Computed values

Within LAK on r2SCAN geometries, an In atom (bonded to 5 O at 2.09 to 2.25 Å) in non-crystalline InGaZnO4 (defect-free, quenched sample 2) (remark: such values missed their lab check, which had only other elements; a learned potential made the glass) is found to have a quadrupole coupling C_Q of ¹¹⁵In of 301 MHz.
Within HSE06 on r2SCAN geometries, an In atom (bonded to 5 O and 1 H; to 6 O without the defect; 2.21 Å from the defect) at an O vacancy holding two H (charge 0; as two H on metals; the missing O was bonded to 2 In and 1 Ga; nearest metals Ga at 1.9 Å, In at 2.1 Å, In at 2.2 Å, Ga at 3.6 Å and In at 3.7 Å) in non-crystalline In-Ga oxide of metal composition In:Ga = 1:1 (remark: such values missed their lab check, which had only other elements; a learned potential made the glass) is found to have a quadrupole coupling C_Q of ¹¹⁵In of 124 MHz.
An In atom (with a share of the trapped electrons; neighbours O at 2.11, 2.11, 2.14 and 2.33 Å; nearest metal In at 3.01 Å; 2.08 Å from the defect) at an O vacancy (charge 0; the missing O was bonded to 4 In; nearest metals In at 1.9 Å, In at 2.1 Å, In at 2.3 Å, In at 2.3 Å and In at 3.4 Å) in non-crystalline In–Ga–Zn oxide with [In]:[Ga]:[Zn] = 10:1:1 was studied in LAK on r2SCAN geometries (remark: such values missed their lab check, which had only other elements; a learned potential made the glass), where its quadrupole coupling C_Q of ¹¹⁵In equals 198 MHz and its field-gradient asymmetry η equals 0.29.
Within HSE06 on r2SCAN geometries, an In atom (with a share of the trapped electrons; neighbours O at 2.13, 2.16, 2.23 and 2.34 Å; nearest metal Ga at 2.55 Å; 1.88 Å from the defect) at an O vacancy (charge 0; the missing O was bonded to 1 In, 1 Ga and 2 Zn; nearest metals Ga at 1.7 Å, In at 1.9 Å, Zn at 2.4 Å, Zn at 2.9 Å and Zn at 2.9 Å) in amorphous In-Ga-Zn oxide (In:Ga:Zn = 3:1:2) (remark: such values missed their lab check, which had only other elements; a learned potential made the glass; includes a lasting rearrangement of the glass; the sign means little, as η is near 1) is found to have a quadrupole coupling C_Q of ¹¹⁵In of 377 MHz and a field-gradient asymmetry η of 0.90.
An In atom (bonded to 6 O; to 5 O without the defect; 2.76 Å from the defect) at interstitial H (charge +1; as a hydroxyl; nearest metals Zn at 2.2 Å, Zn at 2.3 Å, In at 2.7 Å, In at 2.7 Å and In at 2.8 Å) in non-crystalline In–Ga–Zn oxide with [In]:[Ga]:[Zn] = 4:1:1 was studied in HSE06 on r2SCAN geometries (remark: such values missed their lab check, which had only other elements; a learned potential made the glass; includes a lasting rearrangement of the glass), where its quadrupole coupling C_Q of ¹¹⁵In equals 334 MHz.
An In atom (bonded to 4 O and 1 H; to 6 O without the defect; 2.01 Å from the defect) at an O vacancy holding one H (charge +1; as H on metal; the missing O was bonded to 1 In and 2 Ga; nearest metals Ga at 2.1 Å, Ga at 2.5 Å, In at 3.1 Å, Ga at 3.2 Å and Ga at 3.6 Å) in non-crystalline In-Ga oxide of metal composition In:Ga = 2:1 was studied in DFT-r2SCAN (remark: such values missed their lab check, which had only other elements; a learned potential made the glass; the sign means little, as η is near 1), where its quadrupole coupling C_Q of ¹¹⁵In equals 268 MHz and its field-gradient asymmetry η equals 0.90.
Within DFT-r2SCAN, an In atom (bonded to 5 O; 2.76 Å from the defect) at interstitial H (charge -1; as H on metal; nearest metals In at 1.7 Å, In at 1.9 Å, In at 2.7 Å, In at 2.8 Å and In at 3.4 Å) in non-crystalline In-Zn oxide of metal composition In:Zn = 1:1 (remark: such values missed their lab check, which had only other elements; a learned potential made the glass; usually not the lowest form at this charge) is found to have a quadrupole coupling C_Q of ¹¹⁵In of -139 MHz and a field-gradient asymmetry η of 0.54.
An In atom (neighbours O at 2.06, 2.12, 2.15 and 2.17 Å; H at 1.82 Å; nearest metal Zn at 2.95 Å; 1.82 Å from the defect) at interstitial H (charge -1; as H on metal; nearest metals In at 1.8 Å, Ga at 2.7 Å, Ga at 2.7 Å, Zn at 2.8 Å and Zn at 2.9 Å) in non-crystalline In–Ga–Zn oxide with [In]:[Ga]:[Zn] = 1:3:2 was studied in HSE06 on r2SCAN geometries (remark: such values missed their lab check, which had only other elements; a learned potential made the glass; usually not the lowest form at this charge), where its quadrupole coupling C_Q of ¹¹⁵In equals -268 MHz and its field-gradient asymmetry η equals 0.39.